Calculated properties

Within r2SCAN, La3Ir2In3 (space group P-62m) is found to have a shear modulus of 23.5 GPa, an elastic modulus of 64.0 GPa, a lateral contraction ratio ν of 0.36, a density of 9.24 g/cm^3, a B of 75.5 GPa and a universal anisotropy factor A_U of 0.68.